Computed values

Sn2CdBeP4 (I-4) by HSE06 + spin-orbit coupling → Seebeck coefficient S (undoped, DOS scattering, 900 K) -407 uV/K